{"formula": "LaSc2NO2", "sg": "P-3m1, no. 164", "xc": "HSE06", "remark": "without LO-TO splitting", "maximum zone-center phonon frequency (no LO-TO splitting) [cm^-1]": 575}